DFT results

When an Al atom (in C2H6Al; bonded to 2 C, and to 2 O of the surface) of the adsorbed product of the step O-H* + AlMe3 → O-AlMe2* + CH4 on GaN(0001) with its top Ga layer fully capped by OH and H2O in a 3:1 ratio (coverage = 0.95/nm2) is calculated with HSE06 ΔSCF on r2SCAN+rVV10 geometries (remark: not checked against measurements; the slab has an unscreened polarization field; the surface is metastable, as it has a lower form; the product may have lower forms), the Al 2p3/2 BE shift from Al bound to 3 C in gas-phase TMA is -1.05 eV.

When an Al atom (bonded to 3 N, and to Co of the surface) of intact adsorbed Al(NMe2)3 on CoSi2(111) without adsorbates, its outer trilayer consisting of one Co plane between two Si planes (coverage = 0.91/nm2) is calculated with RPBE ΔSCF on r2SCAN+rVV10 geometries (remark: not checked against measurements), the core-level Al 2p3/2 binding-energy shift (relative to Al bonded to 3 N in gaseous Al(NMe2)3, after adding the adsorbate-free surface's work function) is -0.29 eV.

We ran r2SCAN ΔSCF on r2SCAN+rVV10 geometries on a surface Al atom (bonded to 3 N, and to C of the adsorbate; 1.7 Å below the adsorbate-free surface's top heavy atom; one of 2 alike) beside intact adsorbed AlMe3 on F-covered AlN(0001) (3 F per 4 topmost Al) (coverage = 1.00/nm2) (remark: its lab check passed, but had no case like this; the slab has an unscreened polarization field; the slab's own field lowers the top's lines by roughly 0.55 eV against the substrate's; a bond of the surface opens) and found that its Al 2p3/2 relative binding energy (substrate line set to zero) is -0.14 eV and its Al 2p3/2 CLS in the initial-state approximation, relative to the substrate peak is -0.22 eV.

When an Al atom (bonded to 3 C, and to N of the surface) of intact adsorbed AlMe3 on TiN(111), with a full layer of NH in the places of the next N (coverage 1.08 per nm²) is calculated with PBEsol ΔSCF on r2SCAN+rVV10 geometries (remark: not checked against measurements; an idealized termination; the hole is probably overscreened in this small cell), the core-level Al 2p3/2 binding-energy shift (relative to Al bonded to 3 C in gaseous AlMe3, after adding the adsorbate-free surface's work function) is -4.23 eV.

When a surface Al atom (bonded to 6 Ni and 3 Al, and to Cl of the adsorbate; 0.1 Å above the adsorbate-free surface's top heavy atom) beside intact adsorbed WOCl4 on bare NiAl(110) (coverage 1.08 per nm²) is calculated with r2SCAN ΔSCF on r2SCAN+rVV10 geometries (remark: its lab check passed, but had no case like this; partly dissociated, with a bond stretched by over 18%), the Al 2p3/2 relative binding energy (substrate line set to zero) is 0.47 eV, the Al 2p3/2 CLS in the initial-state approximation, relative to the substrate peak is 0.54 eV and the core-hole screening contribution to the Al 2p3/2 BE shift relative to the substrate signal is -0.07 eV.

We ran PBEsol ΔSCF on r2SCAN+rVV10 geometries on a surface Al atom (bonded to 3 O, and to Br of the adsorbate; 0.4 Å above the adsorbate-free surface's top heavy atom; one of 3 alike) beside intact adsorbed TiBr4 on clean (0001)-oriented α-Al2O3 surface (coverage = 0.73/nm2) (remark: its lab check passed, but had no case like this; partly dissociated, with a bond stretched by over 18%) and found that its Al 2p3/2 relative binding energy (substrate line set to zero) is 0.30 eV.

We ran PBEsol ΔSCF on r2SCAN+rVV10 geometries on an Al atom (bonded to O and 2 C, and to O of the surface) of intact adsorbed AlMe2(OiPr) on α-cristobalite SiO2(101) surface with 4.9 F atoms per nm² (coverage = 0.61/nm2) (remark: not checked against measurements) and found that its Al 2p3/2 CLS (ref. Al bonded to O and 2 C in gas-phase DMAI) is 0.47 eV.